DFT results

intermetallic Nb2Pb [I4/mmm, #139] | r2SCAN | cell volume per atom 19.9 Å3/atom
Ti6Ga2C [P4/mmm] | optPBE-vdW | cell volume per atom 15.3 Å3/atom